Computed values

Mn$_{3}$Ag$_{4}$O$_{8}$ (space group No. 155) by r²SCAN+U → effective density of states at the valence band edge at room temperature 1.1e+20 cm⁻³, separation of the two highest valence bands in the VBM spin channel 0.00 eV, ΔE to VB top of opposite spin 0.29 eV
GaMo4Se4S4 (space group F-43m) by DFT-r2SCAN → effective density of states at the valence band edge at room temperature 5.5e+20 cm⁻³, separation of the two highest valence bands in the VBM spin channel 0.04 eV, ΔE to VB top of opposite spin 0.10 eV
Cr$_{2}$PbRb$_{3}$Br$_{9}$ (space group No. 8) by r²SCAN+U+rVV10 → effective density of states at the valence band edge at room temperature 5.4e+19 cm⁻³, separation of the two highest valence bands in the VBM spin channel 0.36 eV, ΔE to VB top of opposite spin 1.67 eV
AmCr$_{2}$LaO$_{6}$ (space group No. 26) by r²SCAN+U → effective density of states at the valence band edge at room temperature 4.5e+20 cm⁻³, separation of the two highest valence bands in the VBM spin channel 0.00 eV, ΔE to VB top of opposite spin 0.82 eV
Ni$_{2}$MgO$_{4}$ (space group No. 88) by r²SCAN+U → effective density of states at the valence band edge at room temperature 2.9e+19 cm⁻³, separation of the two highest valence bands in the VBM spin channel 0.12 eV, ΔE to VB top of opposite spin 1.15 eV
Fe$_{3}$Co$_{2}$P$_{6}$TeO$_{24}$ (space group No. 1) by r²SCAN+U → effective density of states at the valence band edge at room temperature 3.1e+20 cm⁻³, separation of the two highest valence bands in the VBM spin channel 0.67 eV, ΔE to VB top of opposite spin 0.73 eV
MnNa$_{6}$O$_{4}$ (space group No. 186) by r²SCAN+U → effective density of states at the valence band edge at room temperature 3.4e+21 cm⁻³, separation of the two highest valence bands in the VBM spin channel 0.00 eV, ΔE to VB top of opposite spin 1.52 eV
V$_{3}$O$_{5}$F (space group No. 2) by r²SCAN+U → effective density of states at the valence band edge at room temperature 1.5e+20 cm⁻³, separation of the two highest valence bands in the VBM spin channel 0.22 eV, ΔE to VB top of opposite spin 1.92 eV
SrSn2F11 (space group Cmmm) by DFT-r2SCAN → effective density of states at the valence band edge at room temperature 3e+20 cm⁻³, separation of the two highest valence bands in the VBM spin channel 0.00 eV, ΔE to VB top of opposite spin 0.00 eV
TlCu2TeCl8 (space group P-1) by r²SCAN+rVV10 → effective density of states at the valence band edge at room temperature 1.5e+20 cm⁻³, separation of the two highest valence bands in the VBM spin channel 0.32 eV, ΔE to VB top of opposite spin 0.43 eV
RhPdLi$_{2}$F$_{8}$ (space group No. 65) by DFT-r2SCAN → effective density of states at the valence band edge at room temperature 1.2e+21 cm⁻³, separation of the two highest valence bands in the VBM spin channel 0.03 eV, ΔE to VB top of opposite spin 0.02 eV
SnFeCo$_{2}$O$_{6}$ (space group No. 146) by r²SCAN+U → effective density of states at the valence band edge at room temperature 3.3e+20 cm⁻³, separation of the two highest valence bands in the VBM spin channel 0.12 eV, ΔE to VB top of opposite spin 0.10 eV
PuYI$_{6}$ (space group No. 5) by r²SCAN+rVV10 → effective density of states at the valence band edge at room temperature 2.2e+21 cm⁻³, separation of the two highest valence bands in the VBM spin channel 0.09 eV, ΔE to VB top of opposite spin 0.75 eV
Ti$_{3}$Fe$_{5}$O$_{12}$ (space group No. 1) by r²SCAN+U → effective density of states at the valence band edge at room temperature 1e+21 cm⁻³, separation of the two highest valence bands in the VBM spin channel 0.06 eV, ΔE to VB top of opposite spin 0.04 eV
NpIn$_{3}$Cl$_{7}$ (space group No. 8) by r²SCAN+rVV10 → effective density of states at the valence band edge at room temperature 4.1e+19 cm⁻³, separation of the two highest valence bands in the VBM spin channel 0.40 eV, ΔE to VB top of opposite spin 0.21 eV
Np$_{3}$K$_{2}$CsS$_{8}$ (space group No. 7) by r²SCAN+rVV10 → effective density of states at the valence band edge at room temperature 9.5e+19 cm⁻³, separation of the two highest valence bands in the VBM spin channel 0.00 eV, ΔE to VB top of opposite spin 0.62 eV